orthorhombic La3Ni3Si7 [Amm2, No. 38]; r2SCAN; V/N: 18 Å3/atom
hexagonal InN2SbZr4 [P-6m2, No. 187]; r2SCAN; R at λ = 450 nm: 53 %; R at λ = 550 nm: 55 %; R at λ = 633 nm: 56 %; R at λ = 650 nm: 57 %
triclinic C16H15F6N2P [P-1, No. 2]; r²SCAN+rVV10; formation energy from the elements: -0.5 eV per atom
BaSn2Bi [Cmcm]; r²SCAN+rVV10; worst-axis resistivity scaling figure of merit ρ_0 × λ: 50.5 ×10⁻¹⁶ Ω m²
trigonal Bi2Cl9Rb3 [P321, No. 150]; HSE06; calculated E_gap: 3.9 eV
C17H19MnO2 [P-1]; r²SCAN+rVV10 shifted to the HSE06 gap; direct-transition absorption onset at α = 1 × 10⁴ cm⁻¹: 4.14 eV; calculated blueshift of the absorption onset from the bandgap: 0.05 eV; direct-transition absorption onset at α = 10 × 10⁴ cm⁻¹: 4.61 eV; 589 nm absorption coefficient due to k-conserving transitions: 0.00 per μm; ideal PCE at 0.5 μm absorber thickness (direct transitions only): 0.0 %
cubic cadmium peroxide; r2SCAN; E_above_hull: 177 meV atom⁻¹; cohesive energy: 2.92 eV per atom; crystal density: 6.39 g/cm^3
Mg4Ni2GaAl [P-6m2]; r2SCAN; compression modulus: 76 GPa